Simulation summary

## monoclinic ZrO2, germanium–silicon defect pair (Ge_{Zr}–Si_{Zr}), charge -2, atom: Ge with 3 O at 1.89 to 2.32 Å, part of the defect
r²SCAN ΔSCF results
remark: such values missed their lab check
Ge 2p BE shift referenced to the germanium-on-zirconium defect with charge 0: -1.68 eV
initial-state contribution to the Ge 2p core-level shift relative to substitutional Ge on the Zr site in charge state 0: -1.78 eV
core-hole screening contribution to the Ge 2p binding-energy shift with respect to substitutional Ge_Zr with charge 0: 0.10 eV

## alpha-quartz SiO2, germanium–lithium defect pair (Ge_{Si}–Li_{i}), charge +1, atom: Ge with 4 O at 1.72 to 1.77 Å, part of the defect
r²SCAN ΔSCF results
remark: such values missed their lab check
Ge 2p BE shift referenced to the germanium-on-silicon defect with charge 0: 0.98 eV
initial-state contribution to the Ge 2p core-level shift relative to substitutional Ge on the Si site in charge state 0: 0.99 eV
core-hole screening contribution to the Ge 2p binding-energy shift with respect to substitutional Ge_Si with charge 0: -0.01 eV

## Ge(001)–Al2O3 interface, Ge atom (bonded to 1 O at 1.84 Å and 3 Ge at 2.49 to 2.55 Å; 0.0 Å from the defect's centre; 0.3 Å into the Ge from the interface) at a Ge dangling bond (backed by three Ge) (charge +1; 0.3 Å into the Ge from the interface) in a stack
PBEsol ΔSCF on HSE06 geometries results
remark: atoms' shifts narrowly missed their lab check; one small model of the interface; includes a wider rearrangement of the stack; a final state kept from drawing electrons into an empty level
Ge 2p binding energy shift with respect to the same atom without the defect: 1.01 eV
initial-state contribution to the Ge 2p core-level shift relative to the same atom without the defect: 0.92 eV
final-state relaxation contribution to the Ge 2p BE shift vs. the same atom with no defect: 0.09 eV

## Ge(001)–GeO2 interface, Ge atom (bonded to 1 O at 1.79 Å and 3 Ge at 2.47 to 2.51 Å; 1.5 Å from the defect's centre; 0.9 Å into the amorphous GeO2 from the interface) at an O vacancy (charge 0; 1.5 Å into the amorphous GeO2 from the interface) in a stack
HSE06 ΔSCF results
remark: atoms' shifts narrowly missed their lab check; one small model of the interface; includes this model's interface dipole
Ge 2p core-level shift relative to the mean binding energy inside defect-free Ge: 0.80 eV